Q: What does GGA-PBEsol give for In6GaAlN8 (space group P3m1) (-1.2% biaxial strain in the (0001) plane)?
A: The volume is 14.0 Å³/atom.

Q: What does r²SCAN give for Al3AuGe2In3 (space group P-62m, No. 189) (-2.4% biaxial strain in the (10-10) plane)?
A: The density of states within about 0.2 eV of the Fermi level is 0.316 states/eV per atom and the mean in-plane stress, positive in tension is -1.993 GPa.

Task: estimate the mBEEF result for O8ScTa2V (space group P2, No. 3).
Answer: calculated band gap 0.78 eV

Task: estimate the SCAN result for Cs2NiO6Te (space group P-3m1, No. 164) (at 8 GPa).
Answer: calculated smallest direct gap 2.107 eV

Task: estimate the GGA-PBEsol result for Ti2RuNi2Si5 (space group I4mm) (I4mm order with 69% unlike pairs).
Answer: density of states within about 0.4 eV of the Fermi level 0.492 states/eV per atom, shear modulus (Hill average) 48.84 GPa, Young's modulus (Hill average) 134.2 GPa, highest zone-centre vibration of the computed cell 406.8 cm⁻¹, energy relative to the P4/mmm order 9.279 meV/atom and Poisson's ratio (Hill average) 0.373

Task: estimate the TASK result for SiSe2 (space group Ibam) (at 4 GPa).
Answer: onset of strong absorption (10 per μm) 4.088 eV, reflectance at 589 nm 17.28 %, refractive index at 589 nm 2.423, extinction coefficient at 589 nm 0.000, refractive index at 193 nm 2.830 and extinction coefficient at 193 nm 1.328

Task: estimate the GGA-PBEsol result for Ag8CaSr3 (space group C2, No. 5) (at 2 GPa).
Answer: calculated band gap 0.00 eV

Q: What does LDA give for Cu3Mg4Pt (space group P4/mmm, No. 123)?
A: The volume is 14.4 Å³/atom.

Q: What does GGA-PBEsol give for Ag4Pb (space group R-3m)?
A: The lowest optical phonon at the zone centre (negative if imaginary) is 26.94 cm⁻¹.

Task: estimate the r²SCAN result for BeGe2MgP4 (space group I-4, No. 82).
Answer: calculated band gap 1.49 eV

Q: What does MGGAC give for AlCo3Mo2 (space group P4/mmm, No. 123) (on the lattice of Ti3Mo2Al)?
A: The density of states within about 0.2 eV of the Fermi level is 0.574 states/eV per atom, the spin polarisation near the Fermi level is 31.42 % and the largest spin moment on one atom is 1.966 μB.

Q: What does CHGNet 0.3.0 (machine-learned potential) give for Ag3Ba2CuO4 (space group C2/m, No. 12) (+1.2% biaxial strain in the (001) plane)?
A: The energy relative to the unstrained cell is 0.900 meV/atom and the mean in-plane stress, positive in tension is 0.640 GPa.

Task: estimate the r²SCAN result for As5Ga6Sb (space group P3m1, No. 156) (on the lattice of Al6As5Sb).
Answer: elastic constant C44 38.94 GPa, Poisson's ratio (Hill average) 0.228, longitudinal speed of sound in a polycrystal 4.794 km/s, transverse speed of sound in a polycrystal 2.844 km/s and elastic Debye temperature 325.5 K

Q: What does Stillinger-Weber (force field) give for S3Se2TeZn6 (space group R3m, No. 160)?
A: The elastic constant C44 is 28.41 GPa, the Poisson's ratio (Hill average) is 0.332, the longitudinal speed of sound in a polycrystal is 5.383 km/s, the transverse speed of sound in a polycrystal is 2.698 km/s and the elastic Debye temperature is 319.2 K.

Task: estimate the r²SCAN result for ZrMoCN (space group P3m1).
Answer: density 7.620 g/cm³, mean distance to the nearest neighbour 2.231 Å, lattice constant a 3.060 Å, lattice constant c 11.45 Å and mean distance from the Zr site to its 6 nearest neighbours 2.335 Å

Q: What does GGA-PBEsol give for Br2CuFeI2 (space group P1, No. 1) (-2% biaxial strain in the (010) plane)?
A: The hole mass (harmonic mean over directions) is 1.309 m_e, the largest spin moment on one atom is 3.459 μB, the energy relative to the unstrained cell is 1.820 meV/atom and the mean in-plane stress, positive in tension is -0.478 GPa.